According to GGA-PBEsol, Al₃Ga₄P₆As (R3m, rhombohedral) (+1% isotropic strain within the (10-10) plane) has a cell volume per atom of 21 Å3/atom.